Calculations on Ti2WNi [P4/mmm] with HSEsol yield a volume per atom of 14 A^3/atom.